When the reaction Si-O + NH3 → Si-NH2 + H-O of one molecule with one Si-O bond in organosilicate glass (SiCOH) with two methyl groups to three Si (modelled as Si27C18O45H54) (at one 1.63 Å bond picked for a low transition state, with the attacked Si bonded to 4 O, and the leaving O to 2 Si at an angle of 126° to the bond, in the product) is calculated with r2SCAN+rVV10 (remark: the glass is a bond-switching model), the distance between the attacked Si and the leaving O is 3.49 Å, the distance between the attacked Si and the N of the molecule is 1.72 Å, the r(N_mol···H_transferred) is 1.94 Å and the interatomic distance between the departing O and the migrating H is 0.98 Å.

We ran r2SCAN+rVV10 on the reaction Si-O + CH3OH → Si-OCH3 + H-O of one molecule with one Si-O bond in amorphous SiO2 (at one 1.64 Å bond picked for a low transition state, with the attacked Si bonded to 4 O, and the leaving O to 2 Si at an angle of 128° to the bond, with the molecule beside it, before it reacts) (remark: a learned potential made the glass) and found that its distance between the attacked Si and the leaving O is 1.64 Å, its distance between the attacked Si and the O of the molecule is 4.28 Å, its r(O_mol···H_transferred) is 0.97 Å and its interatomic distance between the departing O and the migrating H is 3.74 Å.

We ran r2SCAN+rVV10 on the reaction Si-O + NH3 → Si-NH2 + H-O of one molecule with one Si-O bond in amorphous Si2N2O (at one 1.64 Å bond picked as typical, with the attacked Si bonded to 1 O and 3 N, and the leaving O to 2 Si at an angle of 114° to the bond, with the molecule beside it, before it reacts) (remark: a learned potential made the glass; other bonds change too) and found that its distance between the attacked Si and the leaving O is 1.63 Å, its distance between the attacked Si and the N of the molecule is 3.00 Å, its r(N_mol···H_transferred) is 1.03 Å and its interatomic distance between the departing O and the migrating H is 2.37 Å.

We ran r2SCAN+rVV10 on the reaction Si-O + H2 → Si-H + H-O of one molecule with one Si-O bond in F-doped silicon oxide (SiOF) with 7 at.% F (amorphous Si36F8O68 model) (at one 1.62 Å bond picked for a low transition state, with the attacked Si bonded to 1 F and 3 O, and the leaving O to 2 Si at an angle of 122° to the bond, with the molecule beside it, before it reacts) (remark: the glass is a bond-switching model) and found that its distance between the attacked Si and the leaving O is 1.62 Å, its d(Si–H) between the attacked atom and the attacking atom from the molecule is 3.81 Å, its H···H distance (attacking atom of the molecule to transferred atom) is 0.74 Å and its interatomic distance between the departing O and the migrating H is 3.55 Å.

When the reaction Si-O + H2O → Si-OH + H-O of one molecule with one Si-O bond in amorphous organosilica (SiCOH) with a quarter of its siloxane linkages replaced by Si-CH2-Si (represented by Si32C16O48H32) (at one 1.63 Å bond picked for a low transition state, with the attacked Si bonded to 4 O, and the leaving O to 2 Si at an angle of 134° to the bond, in the product) is calculated with r2SCAN+rVV10 (remark: the glass is a bond-switching model), the distance between the attacked Si and the leaving O is 3.74 Å, the distance between the attacked Si and the O of the molecule is 1.64 Å, the r(O_mol···H_transferred) is 1.60 Å and the interatomic distance between the departing O and the migrating H is 0.98 Å.

We ran r2SCAN+rVV10 on the reaction Si-O + NH3 → Si-NH2 + H-O of one molecule with one Si-O bond in Al2SiO5 (amorphous) (at one 1.57 Å bond picked as typical, with the attacked Si bonded to 4 O, and the leaving O to 1 Si and 1 Al at an angle of 162° to the bond, with the molecule beside it, before it reacts) (remark: a learned potential made the glass; other bonds change too) and found that its distance between the attacked Si and the leaving O is 1.57 Å, its distance between the attacked Si and the N of the molecule is 3.72 Å, its r(N_mol···H_transferred) is 1.04 Å and its interatomic distance between the departing O and the migrating H is 3.38 Å.

We ran r2SCAN+rVV10 on the reaction Si-O + HF → Si-F + H-O of one molecule with one Si-O bond in Zn2SiO4 (amorphous) (at one 1.63 Å bond picked as typical, with the attacked Si bonded to 4 O, and the leaving O to 1 Si and 2 Zn at angles of 122° and 129° to the bond, at the transition state) (remark: a learned potential made the glass; other bonds change too; a higher saddle may lie on the way) and found that its distance between the attacked Si and the leaving O is 1.90 Å, its distance between the attacked Si and the F of the molecule is 1.69 Å, its r(F_mol···H_transferred) is 1.78 Å and its interatomic distance between the departing O and the migrating H is 0.98 Å.

We ran r2SCAN+rVV10 on the reaction Si-OH + HCl → Si-Cl + H2O of one molecule with one Si-OH bond in amorphous SiO2 with one OH group to six Si (modelled as Si36O75H6) (at one 1.62 Å bond picked for a low transition state, with the attacked Si bonded to 4 O, and the leaving O to 1 H and 1 Si at an angle of 118° to the bond, with the molecule beside it, before it reacts) (remark: the glass is a bond-switching model) and found that its distance between the attacked Si and the leaving O is 1.64 Å, its distance between the attacked Si and the Cl of the molecule is 4.64 Å, its r(Cl_mol···H_transferred) is 1.30 Å and its interatomic distance between the departing O and the migrating H is 1.91 Å.